Q: What does GGA-PBEsol give for SrVCoP2 [I-4m2]?
A: The lowest zone-center optical phonon frequency (negative if imaginary) is 115.3 cm⁻¹.

Task: estimate the GGA-PBEsol result for Pt3S2Se2Te2 [C2/m].
Answer: lowest zone-center optical phonon frequency (negative if imaginary) 46.95 cm⁻¹

Task: estimate the PET-OMat-S (machine-learned potential) result for PdNi2B [Cmcm, orthorhombic].
Answer: lowest zone-center optical phonon frequency (negative if imaginary) 116.2 cm⁻¹

Q: What does rVV10 give for ordered HfS1.6Se0.4 [C2/m, monoclinic]?
A: The lowest zone-center optical phonon frequency (negative if imaginary) is 41.13 cm⁻¹.

Q: What does MEAM (force field) give for MnFe2Ni [P-6m2]?
A: The lowest zone-center optical phonon frequency (negative if imaginary) is 80.75 cm⁻¹.

Q: What does PET-OMAD-S (machine-learned potential) give for CdGaSbTe [R3m, rhombohedral]?
A: The lowest zone-center optical phonon frequency (negative if imaginary) is 35.99 cm⁻¹.

Task: estimate the GGA-PBEsol result for Rb2CuAuCl6 [I4/mmm, tetragonal].
Answer: lowest zone-center optical phonon frequency (negative if imaginary) 28.68 cm⁻¹

Task: estimate the SevenNet-0 (machine-learned potential) result for KTi3O6 [P21/m].
Answer: lowest zone-center optical phonon frequency (negative if imaginary) 73.07 cm⁻¹

Q: What does GGA-PBEsol give for ordered Sc0.5In0.5N [P3m1, trigonal]?
A: The lowest zone-center optical phonon frequency (negative if imaginary) is 78.37 cm⁻¹.

Task: estimate the PET-OMAD-S (machine-learned potential) result for HgSnBi2 [Fm-3m, cubic].
Answer: lowest zone-center optical phonon frequency (negative if imaginary) 52.81 cm⁻¹

Task: estimate the PET-MAD-S 1.6 (machine-learned potential) result for TiTaSb [I4/mmm, tetragonal].
Answer: lowest zone-center optical phonon frequency (negative if imaginary) 89.52 cm⁻¹

Task: estimate the GGA-PBEsol result for TiSiC2 [R3m, rhombohedral].
Answer: lowest zone-center optical phonon frequency (negative if imaginary) 63.67 cm⁻¹

Q: What does MACE-MPA-0 (machine-learned potential) give for ordered InP0.2As0.8 [I4/mmm, tetragonal]?
A: The lowest zone-center optical phonon frequency (negative if imaginary) is 26.35 cm⁻¹.

Task: estimate the GGA-PBEsol result for CaLaCo4Ge4 [P4/mmm, tetragonal].
Answer: lowest zone-center optical phonon frequency (negative if imaginary) 90.65 cm⁻¹

Q: What does EAM (force field) give for Pt2Pd2Ni5 [C2/m]?
A: The lowest zone-center optical phonon frequency (negative if imaginary) is 84.31 cm⁻¹.

Task: estimate the PET-OMat-S (machine-learned potential) result for Hf4NiGe [I422, tetragonal].
Answer: lowest zone-center optical phonon frequency (negative if imaginary) 65.11 cm⁻¹

Task: estimate the GGA-PBEsol result for HfMo2Ga2 [P4/mbm, tetragonal].
Answer: lowest zone-center optical phonon frequency (negative if imaginary) 56.65 cm⁻¹

Q: What does SevenNet-0 (machine-learned potential) give for BaCoSi2 [Pmmn, orthorhombic]?
A: The lowest zone-center optical phonon frequency (negative if imaginary) is 59.98 cm⁻¹.

Q: What does GGA-PBEsol give for HgP2 [Cm, monoclinic] (remark: doubtful: it relaxed to a cell whose proportions differ from the given one's by over 8%)?
A: The lowest zone-center optical phonon frequency (negative if imaginary) is 22.26 cm⁻¹.

Task: estimate the PET-MAD-S 1.6 (machine-learned potential) result for B2NP [R3m, rhombohedral].
Answer: lowest zone-center optical phonon frequency (negative if imaginary) 198.1 cm⁻¹

Task: estimate the MEAM (force field) result for Pd5Cu4 [I4/mmm, tetragonal].
Answer: lowest zone-center optical phonon frequency (negative if imaginary) 61.32 cm⁻¹

Task: estimate the PET-OMat-S (machine-learned potential) result for YS2 [C2/m, monoclinic].
Answer: lowest zone-center optical phonon frequency (negative if imaginary) 83.93 cm⁻¹

Q: What does PET-OMat-S (machine-learned potential) give for ZrNbCGe [P-3m1, trigonal]?
A: The lowest zone-center optical phonon frequency (negative if imaginary) is 89.49 cm⁻¹.

Q: What does PET-OMat-S (machine-learned potential) give for Sc8Hf2Zr [P-1, triclinic]?
A: The lowest zone-center optical phonon frequency (negative if imaginary) is 70.33 cm⁻¹.

Task: estimate the PET-MAD-S 1.6 (machine-learned potential) result for Au2In2Bi [Cmc21, orthorhombic].
Answer: lowest zone-center optical phonon frequency (negative if imaginary) 30.07 cm⁻¹

Task: estimate the SevenNet-0 (machine-learned potential) result for ordered NbW0.5Mo0.5 [Fm-3m, cubic].
Answer: lowest zone-center optical phonon frequency (negative if imaginary) 24.83 cm⁻¹

Task: estimate the GGA-PBEsol result for Ti3SiC [Pnma, orthorhombic].
Answer: lowest zone-center optical phonon frequency (negative if imaginary) 125.9 cm⁻¹

Q: What does GGA-PBEsol give for LaRuCo2 [R3m, rhombohedral]?
A: The lowest zone-center optical phonon frequency (negative if imaginary) is 64.79 cm⁻¹.

Task: estimate the PET-OMat-S (machine-learned potential) result for Zr4ZnInC2 [P-6m2, hexagonal].
Answer: lowest zone-center optical phonon frequency (negative if imaginary) 48.17 cm⁻¹

Q: What does GGA-PBEsol give for Ti3Au5 [P4/mmm]?
A: The lowest zone-center optical phonon frequency (negative if imaginary) is 45.98 cm⁻¹.

Q: What does r²SCAN give for Fe4NiAl5 [P4/mmm, tetragonal] (remark: doubtful: it relaxed to a cell whose proportions differ from the given one's by over 8%)?
A: The lowest zone-center optical phonon frequency (negative if imaginary) is 96.19 cm⁻¹.

Q: What does MACE-MPA-0 (machine-learned potential) give for Nb2MnSi2 [P4/mbm, tetragonal] (remark: not the ground state)?
A: The lowest zone-center optical phonon frequency (negative if imaginary) is 86.62 cm⁻¹.